{"compound": "trigonal rubidium iron molybdate(0001) surface", "space_group": "P-3", "method": "r2SCAN+U+rVV10", "remark": "may be polar", "surface energy [J/m2]": 0.8}
{"compound": "monoclinic TiW2O8 (titanium tungsten oxide)", "space_group": "P2/c", "system": "(011) surface", "method": "r²SCAN", "surface energy [J/m2]": 0.3}
{"compound": "tetragonal Pt4SeS3(103) surface", "space_group": "P-4m2", "method": "r²SCAN", "remark": "may be polar", "surface energy [J/m2]": 1.0}
{"compound": "tetragonal La2ZnSnBi3 intermetallic", "space_group": "P-4m2", "system": "(110) surface", "method": "r2SCAN+rVV10", "surface energy [J/m2]": 0.7}
{"compound": "monoclinic GePN3(100) surface", "space_group": "P21", "method": "r²SCAN", "surface energy [J/m2]": 1.4}
{"compound": "tetragonal pentamolybdenum trisilicide(112) surface", "space_group": "I4/mcm", "method": "r²SCAN", "surface energy [J/m2]": 2.5}
{"compound": "hexagonal MoNiP2 (molybdenum nickel phosphide)", "space_group": "P63/mmc", "system": "(10-12) surface, nonmagnetic calculation", "method": "r²SCAN", "surface energy [J/m2]": 1.7}
{"compound": "tetragonal Ta4NiB (tantalum nickel boride)", "space_group": "P4/nbm", "system": "(332) surface, nonmagnetic calculation", "method": "r²SCAN", "surface energy [J/m2]": 2.9}
{"compound": "CrB4", "space_group": "Pnnm", "system": "(101) surface, no spin", "method": "r2SCAN+rVV10", "surface energy [J/m2]": 2.8}
{"compound": "rhombohedral Ni3Se8 (nickel selenide)", "space_group": "R-3", "system": "(21-31) surface", "method": "r2SCAN+rVV10", "surface energy [J/m2]": 0.7}
{"compound": "Fe4Zn5", "space_group": "I4/mmm", "system": "(411) surface", "method": "r²SCAN", "surface energy [J/m2]": 1.7}
{"compound": "monoclinic LaSb3O9(20-3) surface", "space_group": "P21/m", "method": "r²SCAN", "surface energy [J/m2]": 1.2}
{"compound": "B32 LiIn(111) surface", "method": "GGA-PBEsol", "surface energy [J/m2]": 0.5}
{"compound": "hexagonal Ce2Co12P7 (cerium cobalt phosphide)", "space_group": "P-6", "system": "(11-21) surface", "method": "r²SCAN", "surface energy [J/m2]": 1.8}
{"compound": "rhombohedral Zn3BeS4 (zinc beryllium sulfide)", "space_group": "R3m", "system": "(11-20) surface", "method": "r²SCAN", "surface energy [J/m2]": 0.5}
{"compound": "monoclinic Cd2InBi5 intermetallic", "space_group": "C2/m", "system": "(110) surface", "method": "RPBE", "remark": "perhaps lowered by a distortion", "surface energy [J/m2]": 0.1}
{"compound": "tetragonal Zr2As3Se(111) surface", "space_group": "P4mm", "method": "r²SCAN", "surface energy [J/m2]": 0.7}
{"compound": "Lu3GeSe2", "space_group": "Immm", "system": "(103) surface", "method": "r2SCAN+rVV10", "surface energy [J/m2]": 0.9}
{"compound": "orthorhombic GdBiCr2O8 (gadolinium bismuth chromium oxide)", "space_group": "Imm2", "system": "(110) surface", "method": "r2SCAN+U", "surface energy [J/m2]": 0.5}
{"compound": "rhombohedral chromic oxide(0001) surface", "space_group": "R-3c", "method": "r²SCAN", "surface energy [J/m2]": 1.9}
{"compound": "cubic Sc2Ir2O7 (scandium iridium oxide)", "space_group": "Fd-3m", "system": "(211) surface", "method": "r²SCAN", "surface energy [J/m2]": 1.7}
{"compound": "half-Heusler LiGaSn(331) surface", "method": "r²SCAN", "surface energy [J/m2]": 0.8}
{"compound": "orthorhombic HfRuSi (hafnium ruthenium silicide)", "space_group": "Ima2", "system": "(101) surface", "method": "r²SCAN", "surface energy [J/m2]": 2.2}
{"compound": "Li3AuS2", "space_group": "Ibam", "system": "(112) surface", "method": "r2SCAN+rVV10", "surface energy [J/m2]": 0.6}